DFT results

reaction Hf(N(CH3)2)4* → Hf(N(CH3)2)3* + N(CH3)2* on Si-terminated HfSi(210) (axes b < c < a) by rev-vdW-DF2 → Hf-N separation at the saddle point for the dissociating bond 3.17 Å, magnitude of the imaginary vibrational wavenumber at the saddle point, slab kept rigid 64 1/cm, transition-state net Bader charge of the adsorbate -0.38 e, change in forward activation energy on including zero-point energy -0.02 eV